Calculated properties

Compound & Symmetry & Case & Functional & Result \\
\hline
tetragonal Fe$_{2}$B(211) surface & - & - & r2SCAN meta-GGA & surface energy γ 2.64 J m-2 \\
Al2 La2 Sn1(301) surface & No. 127 & - & r2SCAN meta-GGA & workfunction 3.30 eV \\
Hf3 Ni7(1-10) surface & No. 2 & no spin & r2SCAN meta-GGA & surface energy γ 2.37 J m-2 \\
Bi3 O36 Pt1 Ta12 & No. 1 & - & HSE06 hybrid DFT & calculated VBM–CBM gap 2.41 eV \\
Be1 P2 & No. 141 & - & r2SCAN meta-GGA & magnetic moment 0.00 μB/atom \\
Ga2 Pd8 Te1(112) surface & No. 123 & - & r2SCAN meta-GGA & surface energy γ 1.27 J m-2 \\
Ba1 Mo3 Se3(10-10) surface & No. 176 & - & RPBE & O adsorption energy (RPBE) -1.11 eV; ΔE$_{ads}$(CO) at the RPBE level -0.37 eV; ΔE_O* − ΔE_CO* from RPBE -0.75 eV \\
As7 Ge4 In1 Rb2 & No. 8 & - & r2SCAN meta-GGA & volumetric mass density 4.54 g/cc; E$_{compound}$ − E$_{competing}$ phases 37 meV per atom; cohesive energy per atom 3.08 eV per atom \\
Cl2 N1 Nd2 & No. 164 & - & r2SCAN+rVV10 & cell volume per atom 22.8 A^3/atom \\
Ag3CdF6 & P21/c & - & r2SCAN+rVV10 & volumetric mass density 6.35 g/cc; E$_{compound}$ − E$_{competing}$ phases 53 meV per atom; cohesive energy per atom 3.20 eV per atom \\
Ga7 In1 Sb8 & No. 216 & - & HSE06+D3 & cell volume per atom 28.3 A^3/atom \\
N3 Ta1 Th1 & No. 221 & - & HSE06 hybrid DFT & calculated minimum vertical gap between the valence and conduction bands 0.88 eV \\
Ag1 Ba2 Te4 & No. 115 & - & r2SCAN meta-GGA & volumetric mass density 6.08 g/cc; E$_{compound}$ − E$_{competing}$ phases 33 meV per atom; cohesive energy per atom 3.52 eV per atom; total DOS at the Fermi energy 0.39 per eV per atom \\
β-YF$_{3}$(311) surface & - & - & r2SCAN meta-GGA & surface energy γ 0.95 J m-2 \\
La2RhSi & Amm2 & - & r2SCAN meta-GGA & volumetric mass density 6.76 g/cc; E$_{compound}$ − E$_{competing}$ phases 49 meV per atom; cohesive energy per atom 5.29 eV per atom; total DOS at the Fermi energy 1.00 per eV per atom \\
Cu1 I1 In2 S3 & No. 1 & - & the study of doping limits (r2SCAN, against HSE06's band edges) & Fermi-level limit for hole doping, measured upward from the top of the valence band 0.37 eV; E$_{C}$ − E$_{F}$ at the n-type doping limit 0.558 eV \\
Sc3 Si1(210) surface & No. 86 & - & r2SCAN meta-GGA & surface energy γ 1.43 J m-2 \\
Cd1 Mg1 P4 Sn2 & No. 82 & carriers: holes & HSE06 with spin-orbit coupling where it matters, at 300 K & hole density-of-states effective mass (HSE06) 0.68 m_e \\
Ni31 Sc1 & No. 139 & - & r2SCAN meta-GGA & magnetic moment 0.66 μB/atom \\
P2 S7 & No. 14 & - & r2SCAN+rVV10 & magnetic moment 0.00 μB/atom \\
As2 Ga1 K2 Li1 & No. 64 & - & G0W0 with spin-orbit coupling & calculated VBM–CBM gap 1.87 eV \\
B3 Co10 Ga1 & No. 225 & - & r2SCAN meta-GGA & magnetic moment 0.91 μB/atom \\
Co8 Ni3 & No. 12 & $\mathrm{Be_{i}}$ & r2SCAN meta-GGA & Be–host binding energy for a single guest atom -2.12 eV; effective volume of one added beryllium atom 10.4 Å3; change in total cell magnetisation on addition of one beryllium atom -0.74 μ_B \\
CuIn2AsTe2 & I-4m2 & - & HSE06+D3 & calculated minimum vertical gap between the valence and conduction bands 0.79 eV; calculated fundamental gap including spin–orbit effects 0.58 eV; volumetric mass density 6.07 g/cc; E$_{compound}$ − E$_{competing}$ phases 3 meV per atom \\